Calculated properties

Q: What does r²SCAN with HSE06 band edges give for In on Y's site in YInO3 [P63cm] (site 4b at 1/3 2/3 0.04)?
A: The spectral width of the emission at T = 300 K (e⁻ capture, initial q = +1) is 0.58 eV.

Q: What does r²SCAN+U give for the (100) surface of CoB4O7 [Cmcm] (ending in O over B)?
A: The γ_surf is 0.91 J/m².

Q: What does r²SCAN with HSE06 band edges give for the C_N defect in orthorhombic Zn₃WN₄ [Pmn2₁] (4b position, fractional coordinates 0.24, 0.67, 0.62, equilibrated with the material's decomposition products) (remark: further charges may be stable)?
A: The energy of formation for net charge 0 with the electron chemical potential at the VBM is 2.94 eV and the energy of formation for net charge -1 with the electron chemical potential at the VBM is 4.00 eV.

Q: What does r2SCAN give for the (0 0 1) facet of orthorhombic RbLiO [Pnma] (Rb-terminated, with O beneath, from the bulk band edges)?
A: The IP is 2.04 eV.

Q: What does r2SCAN give for a chemically disordered alloy of Sr(In₀.₃₇₅Y₀.₆₂₅)₂O₄ [Pnma]?
A: The V/N is 14.1 Å3/atom.

Task: estimate the r²SCAN+rVV10 result for the (130) surface of BaYCuTe3 [Cmcm] (ending in Cu over Ba).
Answer: mean tensile surface stress (τ11 + τ22)/2 0.6 N/m

Task: estimate the r2SCAN result for the (0001) facet of trigonal Ag₃O [P-31m] (terminated by a half-occupied layer of O, with 3 Ag beneath).
Answer: vertical relaxation of surface oxygen (negative towards the centre of the slab) -0.29 Å

Task: estimate the r2SCAN result for the (100) surface of Mg2Ge3O8 [C2/m] (ending in Mg over 4 O, from the bulk band edges).
Answer: electron affinity χ 1.58 eV